{"formula": "amorphous Ga-Zn-O with Ga:Zn = 2:1", "case": "Zn atom (neighbours O at 1.90, 1.94 and 1.99 Å; H at 1.73 Å; nearest metal Ga at 2.63 Å; 1.73 Å from the defect) at an O vacancy with one H 2.8 Å away (charge -1; as H on metal; the missing O was bonded to 2 Ga and 1 Zn; the metals nearest to the vacant site are Ga at 1.5 Å, Ga at 1.5 Å, Zn at 2.6 Å, Ga at 3.5 Å and Zn at 3.5 Å)", "xc": "HSE06 ΔSCF on r²SCAN geometries", "remark": "not checked against measurements; a learned potential made the glass; metals trap two of the electrons; without the cell's charged background, about 0.2 eV higher per unit of positive charge", "ΔBE(Zn 2p) relative to the Zn mean in the defect-free film [eV]": -0.45}
{"formula": "amorphous Ga-Zn-O with Ga:Zn = 1:5", "case": "Zn atom (with a share of the trapped electrons; neighbours O at 1.94, 2.05 and 2.06 Å; nearest metal Zn at 2.52 Å; 2.62 Å from the defect) at interstitial H (charge -1; as a hydroxyl; nearest metals Ga at 2.2 Å, Ga at 2.5 Å, Zn at 2.6 Å, Zn at 2.6 Å and Zn at 2.9 Å)", "xc": "HSE06 ΔSCF on r²SCAN geometries", "remark": "not checked against measurements; a learned potential made the glass; it may ionize in a larger cell; metals trap two of the electrons, and in HSE06 such forms are almost never as stable as charge +1; without the cell's charged background, about 0.2 eV higher per unit of positive charge", "ΔBE(Zn 2p) relative to the Zn mean in the defect-free film [eV]": -0.22}
{"formula": "amorphous In-Zn-O with In:Zn = 1:5", "case": "Zn atom (neighbours O at 1.94, 1.97 and 2.01 Å; H at 1.63 Å; nearest metal Zn at 2.86 Å; 1.63 Å from the defect) at an O vacancy holding two H (charge 0; as two H on metals; the missing O was bonded to 2 In and 2 Zn; nearest metals Zn at 2.1 Å, Zn at 2.1 Å, In at 2.2 Å, In at 2.8 Å and Zn at 3.2 Å)", "xc": "HSE06 ΔSCF on r²SCAN geometries", "remark": "not checked against measurements; a learned potential made the glass", "ΔBE(Zn 2p) relative to the Zn mean in the defect-free film [eV]": 0.00}